DFT results

chromium ruthenium silicide (CrRu7Si8) in R3 by DFT (r2SCAN) => ρ 7.87 g/cm³, energy relative to competing phases -11 meV/atom, atomization energy per atom 5.93 eV atom⁻¹, DOS at the Fermi level 0.25 per eV per atom